Simulation summary

Calculations on a F–vacancy defect pair (F_O–V_O) in cubic Y₂O₃ (charge state +1) with r²SCAN yield a Bader charge of Y (one atom 3.8 Å from the defect's centre, the lower in value of 2 sorts there) of 2.09 e, a Bader charge of Y (one atom 3.8 Å from the defect's centre, the higher in value of 2 sorts there) of 2.20 e, a Bader charge of O (mean over 2 atoms 4.2 Å from the defect's centre) of -1.48 e, a Bader charge of O (mean over 2 atoms 4.3 Å from the defect's centre) of -1.48 e, a Bader charge of O (one atom 5.1 Å from the defect's centre) of -1.46 e and a Bader charge of O (one atom 5.9 Å from the defect's centre) of -1.46 e.
With RPBE on rescaled r2SCAN geometries, we obtain for a free-standing 1.77 nm thick (001) film of NbAs [I4₁md, tetragonal] (12 atomic planes, different top and bottom terminations (top: Nb), ordered array of 8.3 N adatoms per nm² on the upper surface) (remark: this method missed its lab check on elements' work functions) a work function (mean of the top and bottom faces) of 5.68 eV.
Calculations on Mo(H) Σ3 (111)/[11̄0] symmetric tilt grain boundary, bcc Mo host with H at the boundary (1 solute atom per 0.69 nm²) with RPBE (remark: only its sign in r2SCAN was checked against measurements) yield a Rice-Wang change in the work of separation per solute atom (negative if embrittling) (solute at its most stable site on either fracture surface) of -0.31 eV.
Calculations on an N vacancy with added F near the Si₃N₄/Si(001) interface (0.1 Å from interface 1 on the Si side) with TASK (remark: one site in one model; one charge is only metastable; the same calculation in HSE06 missed its lab check) yield a transition level above valence band of Si (+2/+1) of -0.22 eV and a transition level above valence band of Si (+1/0) of -0.22 eV.